Computed values

Compound  Case  Functional  Remark  Result
gas-phase silylation reaction TaBr₅ + SiH₄ → Ta(SiH₃)Br₄ + HBr  -  transition-state theory with Eckart tunneling on PW6B95-D3(BJ)//ωB97X-D3(BJ)  not checked against measurements  log₁₀ of the second-order rate constant (cm³ molecule⁻¹ s⁻¹) in the infinite-pressure limit at 100 °C -30.4; log₁₀ of the second-order rate constant (cm³ molecule⁻¹ s⁻¹) in the infinite-pressure limit at 200 °C -26.6; log₁₀ of the second-order rate constant (cm³ molecule⁻¹ s⁻¹) in the infinite-pressure limit at 300 °C -24.1; log₁₀ of the second-order rate constant (cm³ molecule⁻¹ s⁻¹) in the infinite-pressure limit at 400 °C -22.3
gas-phase protolysis SiH3N(CH3)2 + CH3OH → SiH2(N(CH3)2)(OCH3) + H2  -  transition-state theory with Eckart tunneling on ωB97M-V//ωB97X-D3(BJ)  this method missed its lab check on rates  log₁₀ of the second-order rate constant (cm³ molecule⁻¹ s⁻¹) in the infinite-pressure limit at 100 °C -30.2; log₁₀ of the second-order rate constant (cm³ molecule⁻¹ s⁻¹) in the infinite-pressure limit at 200 °C -27.0; log₁₀ of the second-order rate constant (cm³ molecule⁻¹ s⁻¹) in the infinite-pressure limit at 300 °C -24.9; log₁₀ of the second-order rate constant (cm³ molecule⁻¹ s⁻¹) in the infinite-pressure limit at 400 °C -23.4
gas-phase reaction MoCl5 + SiF(OH)(OSiH3)2 → Mo(OSiF(OSiH3)2)Cl4 + HCl  second reactant: a molecular model of a silanol beside a fluoride; surface modeled: silica  transition-state theory with Eckart tunneling on ωB97M-V//ωB97X-D3(BJ)  not checked against measurements  log₁₀ of the second-order rate constant (cm³ molecule⁻¹ s⁻¹) in the infinite-pressure limit at 100 °C -18.2; log₁₀ of the second-order rate constant (cm³ molecule⁻¹ s⁻¹) in the infinite-pressure limit at 200 °C -18.0; log₁₀ of the second-order rate constant (cm³ molecule⁻¹ s⁻¹) in the infinite-pressure limit at 300 °C -17.9; log₁₀ of the second-order rate constant (cm³ molecule⁻¹ s⁻¹) in the infinite-pressure limit at 400 °C -17.7
protolytic elimination of HCl from SiCl(CH₃)₃ + HCOOH to form Si(CH₃)₃(OCHO) in the gas phase  -  transition-state theory with Eckart tunneling on r²SCAN-D4//ωB97X-D3(BJ)  the same calculation in ωB97M-V missed its lab check on rates  log₁₀ of the second-order rate constant (cm³ molecule⁻¹ s⁻¹) in the infinite-pressure limit at 100 °C -27.9; log₁₀ of the second-order rate constant (cm³ molecule⁻¹ s⁻¹) in the infinite-pressure limit at 200 °C -25.2; log₁₀ of the second-order rate constant (cm³ molecule⁻¹ s⁻¹) in the infinite-pressure limit at 300 °C -23.4; log₁₀ of the second-order rate constant (cm³ molecule⁻¹ s⁻¹) in the infinite-pressure limit at 400 °C -22.1
abstraction reaction TaBr₅ + CH₃ → TaBr₄ + CH₃Br in the gas phase  -  transition-state theory with Eckart tunneling on PBE0-D3(BJ)//ωB97X-D3(BJ)  not checked against measurements; strong spin-orbit coupling is left out  log₁₀ of the second-order rate constant (cm³ molecule⁻¹ s⁻¹) in the infinite-pressure limit at 100 °C -14.4; log₁₀ of the second-order rate constant (cm³ molecule⁻¹ s⁻¹) in the infinite-pressure limit at 200 °C -14.0; log₁₀ of the second-order rate constant (cm³ molecule⁻¹ s⁻¹) in the infinite-pressure limit at 300 °C -13.8; log₁₀ of the second-order rate constant (cm³ molecule⁻¹ s⁻¹) in the infinite-pressure limit at 400 °C -13.5
the gas-phase ligand exchange WBr5 + Si2H6 → WHBr4 + SiH3SiH2Br  -  transition-state theory with Eckart tunneling on ωB97M-V//ωB97X-D3(BJ)  not checked against measurements; strong spin-orbit coupling is left out  log₁₀ of the second-order rate constant (cm³ molecule⁻¹ s⁻¹) in the infinite-pressure limit at 100 °C -21.5; log₁₀ of the second-order rate constant (cm³ molecule⁻¹ s⁻¹) in the infinite-pressure limit at 200 °C -20.2; log₁₀ of the second-order rate constant (cm³ molecule⁻¹ s⁻¹) in the infinite-pressure limit at 300 °C -19.3; log₁₀ of the second-order rate constant (cm³ molecule⁻¹ s⁻¹) in the infinite-pressure limit at 400 °C -18.6
protolytic elimination of CH₃CHCH₂ from Rh(CH₂CHCH₂)₃ + CH₃OH to form Rh(CH₂CHCH₂)₂(CH₃O) in the gas phase  -  transition-state theory with Eckart tunneling on ωB97M-V//ωB97X-D3(BJ)  this method missed its lab check on rates  log₁₀ of the second-order rate constant (cm³ molecule⁻¹ s⁻¹) in the infinite-pressure limit at 100 °C -23.1; log₁₀ of the second-order rate constant (cm³ molecule⁻¹ s⁻¹) in the infinite-pressure limit at 200 °C -21.4; log₁₀ of the second-order rate constant (cm³ molecule⁻¹ s⁻¹) in the infinite-pressure limit at 300 °C -20.2; log₁₀ of the second-order rate constant (cm³ molecule⁻¹ s⁻¹) in the infinite-pressure limit at 400 °C -19.4
the gas-phase protolysis Pt(MeCp)(CH3)3 + HN(CH3)2 → Pt(N(CH3)2)(MeCp)(CH3)2 + CH4  -  transition-state theory with Eckart tunneling on r²SCAN-D4//ωB97X-D3(BJ)  the same calculation in ωB97M-V missed its lab check on rates  log₁₀ of the second-order rate constant (cm³ molecule⁻¹ s⁻¹) in the infinite-pressure limit at 100 °C -36.1; log₁₀ of the second-order rate constant (cm³ molecule⁻¹ s⁻¹) in the infinite-pressure limit at 200 °C -31.9; log₁₀ of the second-order rate constant (cm³ molecule⁻¹ s⁻¹) in the infinite-pressure limit at 300 °C -29.0; log₁₀ of the second-order rate constant (cm³ molecule⁻¹ s⁻¹) in the infinite-pressure limit at 400 °C -26.9
the gas-phase ligand exchange WOCl4 + Si2H6 → WH(O)Cl3 + SiH3SiH2Cl  -  transition-state theory with Eckart tunneling on r²SCAN-D4//ωB97X-D3(BJ)  not checked against measurements; part of the path wasn't followed, so the barrier may be higher  log₁₀ of the second-order rate constant (cm³ molecule⁻¹ s⁻¹) in the infinite-pressure limit at 100 °C -26.2; log₁₀ of the second-order rate constant (cm³ molecule⁻¹ s⁻¹) in the infinite-pressure limit at 200 °C -23.7; log₁₀ of the second-order rate constant (cm³ molecule⁻¹ s⁻¹) in the infinite-pressure limit at 300 °C -22.1; log₁₀ of the second-order rate constant (cm³ molecule⁻¹ s⁻¹) in the infinite-pressure limit at 400 °C -20.9
the gas-phase oxidative addition CoCp(CO) + H2O → CoHCp(OH)(CO)  -  transition-state theory with Eckart tunneling on CCSD(T)//ωB97X-D3(BJ)  the same calculation in ωB97M-V missed its lab check on rates; a large T1 diagnostic; needs a change of spin, so may be far slower; may be far slower at low pressure; its basis overbinds saddles with such heavy atoms, so the barrier is probably too low  singlet-channel log₁₀[k∞(100 °C)/(cm³ molecule⁻¹ s⁻¹)] -21.3; singlet-channel log₁₀[k∞(200 °C)/(cm³ molecule⁻¹ s⁻¹)] -19.9; singlet-channel log₁₀[k∞(300 °C)/(cm³ molecule⁻¹ s⁻¹)] -18.9; singlet-channel log₁₀[k∞(400 °C)/(cm³ molecule⁻¹ s⁻¹)] -18.1
gas-phase reaction SiCl(CH3)3 + SiH(OSiH3)3 → Si(CH3)3(Si(OSiH3)3) + HCl  second reactant: a molecular model of a hydride; surface modeled: silica  transition-state theory with Eckart tunneling on PW6B95-D3(BJ)//ωB97X-D3(BJ)  not checked against measurements  log₁₀ of the second-order rate constant (cm³ molecule⁻¹ s⁻¹) in the infinite-pressure limit at 100 °C -45.4; log₁₀ of the second-order rate constant (cm³ molecule⁻¹ s⁻¹) in the infinite-pressure limit at 200 °C -38.9; log₁₀ of the second-order rate constant (cm³ molecule⁻¹ s⁻¹) in the infinite-pressure limit at 300 °C -34.6; log₁₀ of the second-order rate constant (cm³ molecule⁻¹ s⁻¹) in the infinite-pressure limit at 400 °C -31.6
gas-phase ligand-exchange reaction MoOF₄ + Al(CH₃)₃ → MoO(CH₃)F₃ + Al(CH₃)₂F  -  transition-state theory with Eckart tunneling on PW6B95-D3(BJ)//ωB97X-D3(BJ)  not checked against measurements; overstated, as the saddle lies below the reactants  log₁₀ of the second-order rate constant (cm³ molecule⁻¹ s⁻¹) in the infinite-pressure limit at 100 °C -9.5; log₁₀ of the second-order rate constant (cm³ molecule⁻¹ s⁻¹) in the infinite-pressure limit at 200 °C -9.5; log₁₀ of the second-order rate constant (cm³ molecule⁻¹ s⁻¹) in the infinite-pressure limit at 300 °C -9.7; log₁₀ of the second-order rate constant (cm³ molecule⁻¹ s⁻¹) in the infinite-pressure limit at 400 °C -10.2
gas-phase silylation Ni(acac)2 + SiH4 → Ni(SiH3)(acac) + Hacac  Hacac: acetylacetone (enol), acac: acetylacetonate  transition-state theory with Eckart tunneling on r²SCAN-D4//ωB97X-D3(BJ) (ωB97X-V for some structures)  not checked against measurements; a ground state's spin is unsure  log₁₀ of the second-order rate constant (cm³ molecule⁻¹ s⁻¹) in the infinite-pressure limit at 100 °C -29.3; log₁₀ of the second-order rate constant (cm³ molecule⁻¹ s⁻¹) in the infinite-pressure limit at 200 °C -25.9; log₁₀ of the second-order rate constant (cm³ molecule⁻¹ s⁻¹) in the infinite-pressure limit at 300 °C -23.6; log₁₀ of the second-order rate constant (cm³ molecule⁻¹ s⁻¹) in the infinite-pressure limit at 400 °C -21.9
the gas-phase reaction Si(CH3)3(N(CH3)2) + Si(OH)(OSiH3)3 → Si(CH3)3(OSi(OSiH3)3) + HN(CH3)2  second reactant: a molecular model of a lone silanol; surface modeled: silica  transition-state theory with Eckart tunneling on ωB97M-V//ωB97X-D3(BJ)  not checked against measurements  log₁₀ of the second-order rate constant (cm³ molecule⁻¹ s⁻¹) in the infinite-pressure limit at 100 °C -21.3; log₁₀ of the second-order rate constant (cm³ molecule⁻¹ s⁻¹) in the infinite-pressure limit at 200 °C -20.7; log₁₀ of the second-order rate constant (cm³ molecule⁻¹ s⁻¹) in the infinite-pressure limit at 300 °C -20.2; log₁₀ of the second-order rate constant (cm³ molecule⁻¹ s⁻¹) in the infinite-pressure limit at 400 °C -19.9
protolytic elimination of CH₄ from In(CH₃)₃ + CH₃OH to form In(CH₃O)(CH₃)₂ in the gas phase  -  transition-state theory with Eckart tunneling on r²SCAN-D4//ωB97X-D3(BJ)  the same calculation in ωB97M-V missed its lab check on rates  log₁₀ of the second-order rate constant (cm³ molecule⁻¹ s⁻¹) in the infinite-pressure limit at 100 °C -16.2; log₁₀ of the second-order rate constant (cm³ molecule⁻¹ s⁻¹) in the infinite-pressure limit at 200 °C -15.8; log₁₀ of the second-order rate constant (cm³ molecule⁻¹ s⁻¹) in the infinite-pressure limit at 300 °C -15.6; log₁₀ of the second-order rate constant (cm³ molecule⁻¹ s⁻¹) in the infinite-pressure limit at 400 °C -15.3
protolytic elimination of HF from WF₆ + N₂H₄ to form W(NH₂NH)F₅ in the gas phase  -  transition-state theory with Eckart tunneling on r²SCAN-D4//ωB97X-D3(BJ)  the same calculation in ωB97M-V missed its lab check on rates  log₁₀ of the second-order rate constant (cm³ molecule⁻¹ s⁻¹) in the infinite-pressure limit at 100 °C -22.9; log₁₀ of the second-order rate constant (cm³ molecule⁻¹ s⁻¹) in the infinite-pressure limit at 200 °C -21.0; log₁₀ of the second-order rate constant (cm³ molecule⁻¹ s⁻¹) in the infinite-pressure limit at 300 °C -19.7; log₁₀ of the second-order rate constant (cm³ molecule⁻¹ s⁻¹) in the infinite-pressure limit at 400 °C -18.8